Simulation summary

| Formula | Space group | Method | Remark | Formation energy [eV per atom] | measured |
|---|---|---|---|---|---|
| TiHf2NbO8 | Cmm2, No. 35 | DFT-r2SCAN | doubtful: it includes the strain energy of another functional's geometry | -3.40 | - |
| Li2GaAlO4 | C2221 | SevenNet-0+D3(BJ) (machine-learned potential) | - | -2.46 | - |
| Sn2GeSiO8 | Cmm2, No. 35 | r²SCAN+D3(BJ) | doubtful: it includes the strain energy of another functional's geometry | -2.15 | - |
| Mg2SiCO6 | R32 | SevenNet-l3i5+D3(BJ) (machine-learned potential) | - | -2.30 | - |
| RhCu5Al2 | R-3m, No. 166 | DFT-PBE | - | -0.23 | - |
| ScB2As3 | P-3m1 | MACE-MPA-0 (machine-learned potential) | doubtful: it includes the strain energy of another functional's geometry | 0.06 | - |
| K2CaSiO4 | I-42m, No. 121 | DFT-r2SCAN | - | -2.55 | - |
| AgCuIn | P3m1 | DFT-PBE | - | 0.09 | - |
| MgCuZn | Imma, No. 74 | SevenNet-l3i5 (machine-learned potential) | - | -0.20 | - |
| Ca6SnBiN2 | Fm-3m, No. 225 | DFT (LDA) | - | -1.12 | - |
| In2Al5As5Sb2 | R3m | PET-OMAD-S (machine-learned potential) | - | -0.25 | - |
| cubic LaTiO3 | Pm-3m | DFT-PBEsol | - | -3.27 | - |
| SbScSe2Te | R3m, No. 160 | DFT-r2SCAN | doubtful: it includes the strain energy of another functional's geometry | -0.90 | - |
| Ti2HfMoC4 | P2/m, No. 10 | DFT-r2SCAN | - | -0.82 | - |
| AuAgAl | R3m, No. 160 | DFT-PBEsol | - | -0.17 | - |
| GeSiBi2Cl2 | Pmm2 | PBE+D3(BJ) | - | 0.02 | - |
| Hg3SeTe2 | C222 | DFT-r2SCAN | - | -0.13 | - |
| TeSe3 | Fmmm | DFT-PBEsol | doubtful: it relaxed to a cell whose proportions differ from the given one's by over 8% | 0.08 | - |
| Hg2AsI | P3m1, No. 156 | LAK | doubtful: it includes the strain energy of another functional's geometry | -0.04 | - |
| tetragonal copper cadmium germanium selenide | - | r²SCAN+D3(BJ) | doubtful: it includes the strain energy of another functional's geometry | -0.39 | - |
| Pb2NCl | R-3m | PET-OMAD-S (machine-learned potential) | - | -0.11 | - |
| Sc2Ga3AlN6 | P3m1 | PET-OMat-S (machine-learned potential) | - | -0.84 | - |
| NaLaZr2O6 | Amm2, No. 38 | DFT-PBE | doubtful: it includes the strain energy of another functional's geometry | -3.15 | - |
| quartz-type aluminum arsenate | - | SevenNet-0 (machine-learned potential) | - | -2.01 | formation enthalpy -1431.1 kJ/mol (298.15 K) |
| Mg4CdO5 | Immm, No. 71 | DFT-PBEsol | - | -2.42 | - |
| GaGe | P63mc | rVV10 | doubtful: it includes the strain energy of another functional's geometry | 0.17 | - |
| CoNi3Ge2Si2 | Pmm2, No. 25 | DFT-r2SCAN | - | -0.23 | - |
| AgTe3 | R3m, No. 160 | PET-MAD-S 1.6 (machine-learned potential) | - | 0.10 | - |
| W3TiS4Te4 | Pm | DFT-r2SCAN | doubtful: it includes the strain energy of another functional's geometry | -0.54 | - |
| indium(I) iodide | Cmcm, No. 63 | DFT-PBEsol | - | -0.59 | formation enthalpy -116.3 kJ/mol, or -0.6027 eV/atom (298 K) |
| NbReSi4 | C2/m | PET-OMAD-S (machine-learned potential) | - | -0.51 | - |
| L10 NiFe | P4/mmm, No. 123 | SevenNet-l3i5 (machine-learned potential) | - | -0.10 | - |